Computed values

crystal; system; theory; remark; result
CH3C* on Rh(111) at a CH3C precoverage of 6.0 nm⁻²; simulation cell of 1.01 nm² in the surface plane; RPBE//rev-vdW-DF2; the same calculation in rev-vdW-DF2 missed its lab check on clean surfaces; "formation energy (against CH4(g) and H2(g)) 2.18 eV; change in adsorption energy from the clean surface (positive if weaker) 0.63 eV"
CH3C(C)CHC(C)CH(ads) on Ru(0001); -; optB88-vdW//rev-vdW-DF2; the same calculation in rev-vdW-DF2 missed its lab check; formation energy (against CH4(g) and H2(g)) 6.42 eV